We ran PBEsol on a MgAu<sub>2</sub>Ga(10-10) slab (P6<sub>3</sub>/mmc) (11.4 Å film) and found that its surface energy is 1.37 J/m².
When a pyrite-type PbO<sub>2</sub>(1 1 0) slab (7.6 Å film) is calculated with PBEsol, the surface energy is 0.97 J/m².
We ran HSE06 on the (010) surface of K2HgCl4 (C2/m) (8.3 Å film) and found that its surface energy is 0.10 J/m².
When the (10-10) surface of Zr3PtCu2Al3 (P-62m) (5.7 Å film) is calculated with HSE12s (remark: doubtful: it includes the strain energy of another functional's geometry), the surface energy is 2.24 J/m².
When a Ti<sub>4</sub>Ta<sub>2</sub>C<sub>5</sub>(1 1 0) slab (C2/m) (13.3 Å film) is calculated with HSE06 (remark: doubtful: it includes the strain energy of another functional's geometry), the surface energy is 3.21 J/m².
We ran LDA on a SnSi<sub>6</sub>C(0 1 0) slab (Cm) (3.6 Å film) (remark: doubtful: it includes the strain energy of another functional's geometry) and found that its surface energy is 1.00 J/m².
We ran PET-OMat-S+D3(BJ) (machine-learned potential) on an InAl<sub>4</sub>As<sub>3</sub>Sb<sub>2</sub>(0 1 0) slab (Cm) (6.3 Å film) and found that its surface energy is 0.80 J/m².
In experiments on Co (β (HCP), P63/mmc), the mean surface energy is 2.1 J/m². We ran LDA (VWN) on a hcp Co(0001) slab (6.0 Å film) (remark: doubtful: it includes the strain energy of another functional's geometry) and found that its surface energy is 2.83 J/m².
When a Zr<sub>2</sub>RhNi<sub>6</sub>(0 0 1) slab (C2/m) (12.0 Å film) is calculated with LDA (remark: doubtful: it includes the strain energy of another functional's geometry), the surface energy is 2.77 J/m².
We ran vdW-DF2 on an AuSn<sub>2</sub>(0 0 1) slab (C2/c) (8.6 Å film) (remark: doubtful: it includes the strain energy of another functional's geometry) and found that its surface energy is 0.12 J/m².
When the (010) surface of Ga2SeTe2 (Cc) (7.0 Å film) is calculated with PBEsol, the surface energy is 0.48 J/m².
We ran MACE-MPA-0 (machine-learned potential) on a LuAlSi(1 0 0) slab (Cmcm) (7.9 Å film) and found that its surface energy is 1.21 J/m².
We ran HSE06 on an AgAuS<sub>2</sub>(0 1 0) slab (C2/m) (5.4 Å film) (remark: doubtful: it includes the strain energy of another functional's geometry) and found that its surface energy is 1.10 J/m².
We ran LDA on a NbRh<sub>3</sub>(1 1 1) slab (Pm-3m) (4.4 Å film) (remark: doubtful: it includes the strain energy of another functional's geometry) and found that its surface energy is 2.67 J/m².
We ran PET-OMAD-S (machine-learned potential) on an Y<sub>2</sub>ScAu<sub>2</sub>(1 0 1) slab (P4/mbm) (11.8 Å film) and found that its surface energy is 1.22 J/m².
We ran GAM on a NiAuSn<sub>4</sub>(0 1 0) slab (P2<sub>1</sub>/c) (12.7 Å film) (remark: doubtful: it includes the strain energy of another functional's geometry) and found that its surface energy is -0.02 J/m².